We ran r2SCAN+rVV10 on a freestanding (-101)-oriented monoclinic HfO2 (P21/c) thin film with a thickness of 8 cation layers (with 2 adsorbed H2O per face in a 35 Å² surface unit cell) (remark: not checked against measurements) and found that its surface stress σs parallel to the 5.18 Å side of the cell (+ tensile, − compressive) is 0.68 N/m, its surface stress in the in-plane direction orthogonal to the 5.18 Å edge of the surface cell (positive values tensile) is 1.29 N/m and its absolute off-diagonal component of the surface stress tensor, with one axis along the 5.18 Å cell edge is 0.01 N/m.